DFT results

La<sub>3</sub>CuN<sub>3</sub> (space group P4/mmm, No. 123)
functional: HSE06 hybrid DFT
bulk elastic modulus: 122 GPa

LaAlF<sub>6</sub> (space group Fm-3m, No. 225), +2% uniaxial strain along [110], other dimensions held
functional: GGA-PBEsol
energy relative to the unstrained structure: 2.797 meV per atom
uniaxial stress (tension positive): 2.525 GPa

Sr2Al2O5 (space group P4/mmm)
functional: HSE06 hybrid DFT
theoretical E<sub>g</sub>: 3.2 eV

V<sub>4</sub>Pd<sub>5</sub>Pt<sub>3</sub> (space group C2, No. 5), +4.5% biaxial strain in the (001) plane, other dimensions held
functional: PET-OMat-S (machine-learned potential)
energy relative to the unstrained structure: 70.31 meV per atom
average in-plane stress (σ<sub>xx</sub> + σ<sub>yy</sub>)/2 (tensile > 0): 15.42 GPa

Ti<sub>5</sub>NbIr<sub>6</sub> (space group Immm, No. 71)
functional: r2SCAN meta-GGA
average volume per atom: 15 Å3/atom

PdNiCuSn (space group Pmmm, No. 47)
functional: HSE06 hybrid DFT
lowest ω<sub>opt</sub>(Γ) (< 0 if imaginary): 115.9 1/cm

LaYSn<sub>2</sub>Sb<sub>2</sub>O<sub>12</sub> (space group P31m, No. 157), +2.25% biaxial strain in the (0001) plane, other dimensions held
functional: GGA-PBEsol
energy relative to the unstrained structure: 14.65 meV per atom
average in-plane stress (σ<sub>xx</sub> + σ<sub>yy</sub>)/2 (tensile > 0): 7.565 GPa

CdSnF<sub>6</sub> (space group R-3, No. 148)
functional: HSE06 hybrid DFT
remark: doubtful: it includes the strain energy of another functional's geometry
E<sub>form</sub>: -2.5 eV per atom

thortveitite-type Mn<sub>2</sub>V<sub>2</sub>O<sub>7</sub>, -2.4% biaxial strain in the (001) plane
functional: GGA-PBEsol
remark: doubtful: it relaxed to a cell whose proportions differ from the given one's by over 8%
magnetization M: 0.9 μ_B/atom

Au<sub>2</sub>CuAgIn<sub>4</sub>Te<sub>8</sub> (space group Amm2, No. 38), +1% biaxial strain in the (001) plane
functional: GGA-PBEsol
average volume per atom: 32 Å3/atom

double perovskite Sr<sub>2</sub>AlTaO<sub>6</sub>, +1% uniaxial strain along [110]
functional: DFT-LDA
theoretical E<sub>g</sub>: 3.4 eV

FeCo<sub>2</sub>Pb (space group Fm-3m, No. 225)
functional: HSE06 hybrid DFT
E<sub>form</sub>: 0.1 eV per atom

YNbO4 (space group P-4m2)
functional: WC
remark: doubtful
electron band mass: 0.59 m_e

PdTa<sub>2</sub>O<sub>6</sub> (space group P4<sub>2</sub>/mnm, No. 136), on the lattice of NiTa2O6
functional: r2SCAN meta-GGA
average nearest-neighbor distance ⟨d<sub>NN</sub>⟩: 1.969 Å
average distance from the Pd site to its 6 nearest neighbors: 2.136 Å

Dy<sub>2</sub>Pd<sub>3</sub>ZnSi<sub>4</sub> (space group P-4m2, No. 115)
functional: MACE-MPA-0 (machine-learned potential)
remark: without LO-TO splitting
top zone-centre optical mode: 341 1/cm

NiBeZn<sub>2</sub>S<sub>4</sub> (space group I-42m, No. 121)
functional: GGA-PBEsol
average volume per atom: 17 Å3/atom

Mg7In (space group P-6m2)
functional: MACE-MPA-0 (machine-learned potential)
lowest ω<sub>opt</sub>(Γ) (< 0 if imaginary): 80.83 1/cm

SrPdCl6 (space group R-3m)
functional: r2SCAN meta-GGA
ρ<sub>calc</sub>: 3.127 g/cm^3
average nearest-neighbor distance ⟨d<sub>NN</sub>⟩: 2.412 Å
a-axis length: 10.05 Å
c-axis lattice parameter: 7.412 Å
mean first-shell distance at the Cl site: 2.329 Å

BaRu<sub>2</sub>BiP (space group I4mm, No. 107)
functional: PET-OMAD-S (machine-learned potential)
average volume per atom: 22 Å3/atom

CdSnS (space group P3m1, No. 156), +1.2% biaxial strain in the (0001) plane
functional: CHGNet 0.3.0 (machine-learned potential)
energy relative to the unstrained structure: 0.525 meV per atom
average in-plane stress (σ<sub>xx</sub> + σ<sub>yy</sub>)/2 (tensile > 0): 0.274 GPa

PbLaFeSnO<sub>6</sub> (space group Pc, No. 7)
functional: r2SCAN+rVV10
remark: not the ground state
largest on-site spin moment: 4.043 μB

Ba<sub>2</sub>SrLu<sub>4</sub>O<sub>9</sub> (space group R32, No. 155), at 10 GPa
functional: HSE06 hybrid DFT
theoretical E<sub>g</sub>: 4.8 eV

CsNaLiSb (space group P2<sub>1</sub>/m, No. 11)
functional: HSE06 hybrid DFT
theoretical smallest valence-to-conduction band gap at the same k-point: 1.664 eV
m<sub>h</sub>* (harmonic average over directions): 1.535 m_e

Sr<sub>2</sub>InBi<sub>5</sub> (space group I4/mmm, No. 139), started as Fmmm
functional: HSE06 hybrid DFT
density of states within about 0.2 eV of the Fermi energy: 0.507 states/eV per atom
energy per atom referenced to the I4/mmm structure: 0.00 meV per atom